Computed values

PW91 run on tetragonal γ-lithium aluminate, (001) facet, 9.4 Å slab finished: electron affinity χ = 2.50 eV
DFT-PBEsol run on Nb2CN [Pmmn, No. 59], (001) facet, 6.3 Å slab finished: work function φ = 3.38 eV